DFT results

Pt4NbV3 (space group I4/mmm) | DFT-PBEsol | density of states N(E) averaged over approximately E_F ± 0.2 eV: 0.661 states/eV per atom | G_VRH: 151.5 GPa | polycrystalline Young's modulus (Hill): 381.8 GPa | C11: 551.5 GPa | C12: 79.40 GPa | C13: 168.1 GPa
PtAgCu2 (space group Cmmm) | optB86b-vdW | density of states N(E) averaged over approximately E_F ± 0.2 eV: 0.301 states/eV per atom | mean Fermi velocity ⟨v_F⟩: 7.490 10⁵ m/s
C4Si3W (space group No. 38), -4.5% (001) biaxial strain | HSE12s | density of states N(E) averaged over approximately E_F ± 0.2 eV: 0.120 states/eV per atom | E_strain: 59.86 meV atom⁻¹ | average in-plane stress (tensile positive): -20.40 GPa
C4Hf3Nb (space group No. 47) | DFT-PBEsol | density of states N(E) averaged over approximately E_F ± 0.2 eV: 0.220 states/eV per atom | G_VRH: 203.5 GPa | polycrystalline Young's modulus (Hill): 487.1 GPa | Poisson's ratio (Hill): 0.197 | polycrystalline longitudinal sound velocity: 6.754 km/s | transverse wave speed c_T in a polycrystalline solid: 4.150 km/s
NbSi (space group No. 62) | r2SCAN+rVV10 | density of states N(E) averaged over approximately E_F ± 0.2 eV: 0.514 states/eV per atom
CMoNTi3 (space group No. 38) | HISS | density of states N(E) averaged over approximately E_F ± 0.2 eV: 0.290 states/eV per atom
WCuAl2 (space group P4/mmm) | DFT-HSE06 | density of states N(E) averaged over approximately E_F ± 0.2 eV: 0.455 states/eV per atom | mean Fermi velocity ⟨v_F⟩: 5.749 10⁵ m/s
In2SiZr3 (space group No. 123) | DFT (LDA) | density of states N(E) averaged over approximately E_F ± 0.2 eV: 0.575 states/eV per atom
Ag2GaGeSr (space group No. 44) | AM05 | density of states N(E) averaged over approximately E_F ± 0.2 eV: 0.386 states/eV per atom
AgEuFSe (space group No. 129) | DFT-r2SCAN | density of states N(E) averaged over approximately E_F ± 0.2 eV: 2.292 states/eV per atom | DOS spin polarization near E_F: 99.28 % | largest on-site spin moment: 6.801 μB
BaPtZn2Sn (space group I4mm) | DFT-HSE06 | density of states N(E) averaged over approximately E_F ± 0.2 eV: 0.384 states/eV per atom
MoV3 (space group No. 225) | r2SCAN-L | density of states N(E) averaged over approximately E_F ± 0.2 eV: 1.497 states/eV per atom | mean Fermi velocity ⟨v_F⟩: 3.968 10⁵ m/s